RPBE at r2SCAN's lattice predicts that Cd on Ga's site next to O on P's site in zinc-blende GaP (F-43m) (charge 0, C3v symmetry) has an average distance between the defect O and its 3 neighbouring Ga atoms in a supercell of 64 lattice sites sampled at a single k-point of 2.089 Å.